Computed values

ωB97X-D3(BJ) predicts that gaseous SiH3(nBu)⁺ (doublet, cation of: butylsilane) has a stockholder (Hirshfeld) charge on Si of 0.50 e, a lowest Hirshfeld charge on a terminal H atom bonded to the central Si of -0.03 e, a max. Hirshfeld charge per terminal H on central Si of -0.01 e, a Hirshfeld charge on the butyl ligand of 0.56 e, a spin population (Hirshfeld) of the silicon atom of 0.20 and a lowest Hirshfeld spin population among terminal H ligands on the Si center of 0.01.

PBEsol (partly with r2SCAN force constants) + T-matrix and Boltzmann transport predicts that C on O's site in rutile GeO2 (P42/mnm) (neutral, 1e20 defects/cm³) (remark: the same calculation in r2SCAN missed its lab check; the change in the bonds probably reaches beyond the atoms calculated) has a κ_L (⊥ c, 300 K) of 31.5 W m⁻¹ K⁻¹ and a phonon thermal conductivity parallel to the c-axis at room temperature of 51.9 W m⁻¹ K⁻¹.